We ran PBE+D3(BJ) on BiTe [F$\bar{4}$3m] and found that its ρ is 6.158 g/cm3, its mean distance to the closest neighbouring atom is 3.089 Å, its unit cell dimension a is 7.134 Å and its minimum distance from Bi to any other atom is 3.089 Å. Experiment gives BiTe (tsumoite, P-3m1) a density of 8.16 g/cm³ (natural mineral, directly measured).